DFT results

BaCu₂GeSe₄ (I222, #23) / PET-MAD-S 1.6+D3(BJ) (machine-learned potential) / formation energy: -0.81 eV/atom
ordered Ba₀.₂₅Sr₀.₂₅Ca₀.₅O₂ (C2/m, #12) / DFT-PBEsol / formation energy: -1.96 eV/atom
Ti3Zn2In (P4/mmm) / DFT-PBEsol / formation energy: -0.21 eV/atom
In2PAs (R-3m) / AM05 (remark: doubtful: it includes the strain energy of another functional's geometry) / formation energy: -0.08 eV/atom
ordered Mo₀.₅W₀.₅Au₅ (C2/m, #12) / DFT-PBEsol / formation energy: 0.29 eV/atom
RuPt7 (Fm-3m) / revTPSS / formation energy: 0.04 eV/atom
Hf₂PdCu (P4/mmm, #123) / DFT-PBEsol / formation energy: -0.37 eV/atom
ScCu₂In₃ (P6/mmm, #191) / hybrid DFT (HSE06) / formation energy: -0.04 eV/atom